| Formula | Space group | Case | Functional | Heat of formation [eV/atom] |
|---|---|---|---|---|
| YGa3Al4O12 | Pmmn | no spin | DFT (r2SCAN) | -2.85 |
| La₈I₇ | P6̄m2, hexagonal | - | DFT (r2SCAN) | -1.10 |
| NaMg4Sb3 | R-3m | no spin | r2SCAN+rVV10 | -0.54 |
| CsSb4O6Cl | P6/mmm | - | r2SCAN+rVV10 | -1.52 |
| Pb2MgF6 | P21 | - | r2SCAN+rVV10 | -2.99 |
| RhFe₂P | I4̄, tetragonal | - | DFT (r2SCAN) | -0.36 |
| Sn₂Pt₄Sr | I4/mcm, tetragonal | - | DFT (PBE) | -0.61 |
| WVO₄ | I4₁md, tetragonal | - | r2SCAN+U | -2.31 |